Simulation summary

With rev-vdW-DF2, we obtain for AlCl3 on clean Ru(10-10) (adsorbed as the whole molecule, 1.09 per square nanometre) a minimum Al-Ru distance between adsorbate Al and surface Ru of 2.42 Å.